DFT results

Formula & Symmetry & System & Method & Remark & Result \\
\hline
TiTa$_2$Mo intermetallic & Immm & Sn-for-Ta substitution, 1 out of 18 & PBEsol & doubtful: the average over energy may be far from the value at the Fermi level itself, and can even change the other way & density of states within about 0.4 eV of the Fermi level 1.079 states/eV per atom \\
Zr$_2$TiAu intermetallic & P4/mmm & - & SG4 & - & density of states within about 0.4 eV of the Fermi level 0.926 states/eV per atom \\
Hf2Ge & I4/mcm & In substituting for Ge, 1 in 8 & r2SCAN+rVV10 & - & density of states within about 0.4 eV of the Fermi level 0.451 states/eV per atom \\
Ti$_2$Ru intermetallic & I4/mmm & Mo-for-Ti substitution, 1 out of 18 & r2SCAN & - & density of states within about 0.4 eV of the Fermi level 0.836 states/eV per atom \\
NiCu5Al2 & P4/mmm & - & WC & - & density of states within about 0.4 eV of the Fermi level 0.374 states/eV per atom \\
SrIr$_2$Zn intermetallic & R$\bar{3}$m & neutral Ir vacancy, 32-site supercell & PBEsol & - & density of states within about 0.4 eV of the Fermi level 0.661 states/eV per atom \\
RhCo$_3$ intermetallic & R$\bar{3}$m & - & PBEsol & - & density of states within about 0.4 eV of the Fermi level 1.284 states/eV per atom; spin polarisation near the Fermi level -36.93 %; shear modulus (Hill average) 117.9 GPa; Young's modulus (Hill average) 303.0 GPa; elastic constant C11 436.2 GPa; elastic constant C12 159.8 GPa \\
Ta$_2$Co intermetallic & I4/mcm & - & SOGGA11 & - & density of states within about 0.4 eV of the Fermi level 1.000 states/eV per atom \\
YScB4 & P6/mmm & neutral Y vacancy, 24-atom cell & HSE06 & - & density of states within about 0.4 eV of the Fermi level 0.179 states/eV per atom \\
molybdenum boride Mo$_3$B$_2$ & P4/mbm & Pd-for-Mo substitution (6-fold site), 1 out of 18 & TM & - & density of states within about 0.4 eV of the Fermi level 0.498 states/eV per atom \\
delta1-molybdenum mononitride & - & - & LDA & - & density of states within about 0.4 eV of the Fermi level 0.557 states/eV per atom \\
Sr$_4$Pd$_5$Zn$_3$ intermetallic & P$\bar{6}$m2 & Au-for-Pd substitution (site 2 of 4), 1 out of 15 & HSE06 & - & density of states within about 0.4 eV of the Fermi level 0.342 states/eV per atom \\